Computed values

rhombohedral ordered SnS0.4Se0.6 [#166] was studied in DFT-PBE, where its lattice parameter a equals 4.224 angstrom, its lattice constant c equals 51.71 angstrom, its D_calc equals 5.577 g/cm³ and its average distance from each atom to its closest neighbor equals 2.979 angstrom. WSiGe [P3212] was studied in DFT (r2SCAN), where its lattice parameter a equals 4.690 angstrom, its lattice constant c equals 6.699 angstrom, its D_calc equals 11.11 g/cm³, its average distance from each atom to its closest neighbor equals 2.606 angstrom, its min. W–1NN distance equals 2.608 angstrom and its maximum distance from W to its first-shell neighbors equals 2.746 angstrom.